Simulation summary

compound & symmetry & case & theory & remark & fault energy per unit area [mJ/m²] \\
\hline
GaN & P6$_{3}$mc & inversion domain boundary of the type IDB* on (10-10), under 2% tensile biaxial strain in the plane & LDA on r2SCAN geometries & not checked against measurements & 264 \\